[MACE-MPA-0 (machine-learned potential)] K2Pb2PSb in P3m1, (11-20) surface, 4.4 Å film: surface energy σ = 0.29 J/m^2
[SevenNet-0 (machine-learned potential)] cubic ZrN, (001) surface, 4.6-Å-thick slab: surface energy σ = 1.12 J/m^2
[PBEsol] ZrTi₂N₃ in #71, (001) surface, 18.6-Å-thick slab (remark: doubtful: it includes the strain energy of another functional's geometry): surface energy σ = 3.13 J/m^2
[PBE] TiFeB2 in Pmn21, (100) surface, 9.1 Å film (remark: not the ground state): surface energy σ = 3.04 J/m^2
[LDA] rock-salt ScP in Fm-3m, (110) surface, 3.7 Å film (remark: doubtful: it includes the strain energy of another functional's geometry): surface energy σ = 1.60 J/m^2
[PET-OMat-S (machine-learned potential)] CaAl2PbSi in P3m1, (11-20) surface, 6.5 Å film: surface energy σ = 0.55 J/m^2
[PBE] PdNiGe₂ in #11, (010) surface, 3.6-Å-thick slab: surface energy σ = 0.97 J/m^2
[r²SCAN] NiAl in #166, (112̄0) surface, 5.5-Å-thick slab: surface energy σ = 1.86 J/m^2
[r²SCAN] cubic Cs₂ZrI₆, (111) surface, 6.7-Å-thick slab: surface energy σ = 0.06 J/m^2
[EAM (force field)] TiCu in P-6m2, (11-20) surface, 6.6 Å film: surface energy σ = 1.67 J/m^2
[MACE-MPA-0 (machine-learned potential)] MgZn2-type ZrOs₂, (101̄0) surface, 13.4-Å-thick slab: surface energy σ = 2.43 J/m^2
[PET-OMat-S (machine-learned potential)] PdSb2 in Pa-3, (111) surface, 11.2 Å film: surface energy σ = 0.72 J/m^2
[revPBE] K2PtSi2 in P-3m1, (11-20) surface, 8.6 Å film (remark: doubtful: it includes the strain energy of another functional's geometry): surface energy σ = 0.13 J/m^2
[PBE] β-Li₃Sb, (110) surface, 11.5-Å-thick slab (remark: doubtful: it includes the strain energy of another functional's geometry): surface energy σ = 0.56 J/m^2
[LDA] CdZn₄S₅ in #119, (100) surface, 3.9-Å-thick slab (remark: doubtful: it includes the strain energy of another functional's geometry): surface energy σ = 0.57 J/m^2
[PBEsol] AgAlS₂ in #156, (112̄0) surface, 8.7-Å-thick slab: surface energy σ = 0.45 J/m^2
[PBE] HfTiN2 in P-6m2, (11-20) surface, 9.1 Å film (remark: doubtful: it includes the strain energy of another functional's geometry): surface energy σ = 2.68 J/m^2
[PET-MAD-S 1.6 (machine-learned potential)] WMoN₂ in #44, (100) surface, 4.3-Å-thick slab: surface energy σ = 2.33 J/m^2
[EAM (force field)] hcp Al in #194, (101̄0) surface, 19.7-Å-thick slab: surface energy σ = 0.90 J/m^2; vs expt.: Al (Fm-3m): mean surface energy = 1.14 J/m² (at 23-32% of melting temperature, possibly oxidized surface, void annealing)
[revPBE] PtAl in #123, (110) surface, 18.1-Å-thick slab (remark: doubtful: it includes the strain energy of another functional's geometry): surface energy σ = 0.62 J/m^2
[PBEsol] corundum-type In2O3 in R-3c, (0001) surface, 7.3 Å film: surface energy σ = 1.14 J/m^2
[PBEsol] TaTiSi₂ in #26, (010) surface, 14.9-Å-thick slab: surface energy σ = 2.75 J/m^2
[LDA] MnFeNi₂ in #123, (110) surface, 7.4-Å-thick slab (remark: doubtful: it includes the strain energy of another functional's geometry): surface energy σ = 2.61 J/m^2
[PET-MAD-S 1.6 (machine-learned potential)] TiNb2MoN4 in P-6m2, (11-20) surface, 7.3 Å film: surface energy σ = 2.75 J/m^2